{"compound": "Fe1 Na1 S2", "space_group": "R3", "method": "r2SCAN", "site magnetic moment (max.) [μB]": 3.47, "volume magnetization μ0M [T]": 0.00, "energy of the lowest non-ferromagnetic order relative to the ferromagnetic state [meV per magnetic atom]": -436}